According to rev-vdW-DF2, the elementary step CHCHCCH<sub>2</sub>O* + O* → CCHCCH<sub>2</sub>O* + OH* on Ru(10-11) has a C-H bond length in the transition state (breaking bond) of 1.40 Å, a hydrogen-oxygen distance in the activated complex (bond being formed) of 1.25 Å, a transition-state imaginary-mode wavenumber with immobile slab atoms, sign dropped of 1538 cm^-1, a q<sub>ads</sub>(TS), net Bader charge of -1.76 e and a zero-point energy contribution to the forward activation barrier of -0.14 eV.